Calculated properties

formula  space group  measured  functional  result
NaLa2Cu2Br2  No. 187  -  phonons alone in PBEsol, at 300 K  mean free path of electrons at 300 K 2.7 nm
Sm3TaO7  No. 40  -  r²SCAN  volume 14.1 Å³/atom
SrMg5As4  No. 10  -  HSE06  calculated least direct gap 1.60 eV
BaHg2In6  No. 123  -  r2SCAN+rVV10  width of the hyperbolic range of photon energy 0.00 eV; chroma C* 2; lightness L* 92; redness a* 1; yellowness b* 1; least plasma energy over polarisations 4.31 eV
NaYGeSe4  No. 4  -  r²SCAN  net magnetic moment 0.00 μB/atom
Lu4Nb3VO16  No. 1  -  r2SCAN+rVV10  density 7.64 g/cm³; energy above competing phases 5 meV/atom; cohesive energy 7.15 eV/atom
BaYAgO3  C2/m  -  an independent-particle absorption spectrum (r2SCAN, shifted to HSE06's gap)  electronic permittivity by independent particles 4.46; long-wave birefringence by independent particles 0.015; long-wave refractive index by independent particles 2.11; spread of the onset of absorption between polarisations 0.98 eV; calculated height of the onset of absorption above the band gap 0.28 eV
PNCl2  No. 73  PNCl2 (phase not stated): density = 1.96 g/cm³ (293 K)  r2SCAN+D4  density 2.12 g/cm³